[HSEsol] ZnBeSe2 [Pmn2_1], (1 1 0) slab, 10.2 Å thick: EA = 3.5 eV
[r²SCAN+SOC] PdMo2Hf3 [Cmmm], (0 1 0) slab, 6.9 Å thick: work function φ = 4.5 eV
[r²SCAN] In6Rh4Sc3Hf3 [Amm2]: mean bond length at the Sc site for 12-fold coordination = 3.037 Å
[PET-OMat-S (machine-learned potential)] GaAlAg2Mg12 [Cmmm]: bulk modulus K = 39 GPa
[SCAN+rVV10] Al2Nb2Ti3C3 [R3m] (remark: doubtful: it includes the strain energy of another functional's geometry): formation energy per atom = -0.8 eV atom⁻¹
[r²SCAN] BiPdS [P2_13], Cl substituting for S (Cl_S), substituted fraction x = 1/8: ΔE_sub = -0.2 eV
[HSE] HfZrGa2 [I41md], (110) surface, 6.8 Å film: work function φ = 4.5 eV
[DFT-LDA] Au6ZrMg [C2/m]: DOS within ~0.4 eV of EF = 0.367 states/eV per atom
[HSE] tetragonal AGS, In substituting for Ga (In_Ga), with 6.25% indium: calculated width of the largest electronic gap close to EF = 2.172 eV, calculated energy gap between occupied and unoccupied states = 2.172 eV; vs experiment: undoped AgGaS2 (I-42d): band gap = 2.75 eV (298 K)
[HSE] In3NiY3Si2 [P31m], neutral antisite Ni on the In sublattice (Ni_In), 27-atom supercell, referenced to the pure elements (remark: doubtful: it includes the strain energy of another functional's geometry): E_form = -0.2 eV
[DFT-LDA] IrCa2Sr [Cmcm], (0 0 1) slab, 9.2 Å thick: surface formation energy = 0.8 J/m2
[r²SCAN] Co2Hf3Ge4 [C2/m], (010) surface, 7.9 Å film (remark: doubtful): work function φ = 4.4 eV
[r²SCAN] MgTiCu4In2 [P4/mmm], Sc substituting for Ti, 1 in 4: DOS within ~0.4 eV of EF = 0.329 states/eV per atom
[HSE12] PtSSe [C2/m], two-dimensional crystal, thickness of 4 layers: E_vac − E_VBM = 5.8 eV
[EV93] PtCo3Fe [P2_1/m]: magnetic moment = 1.7 Bohr magnetons per atom
[PET-OMat-S (machine-learned potential)] Ba3Ga2Ge2 [Immm], (010) surface, 7.5 Å film: surface formation energy = 0.6 J/m2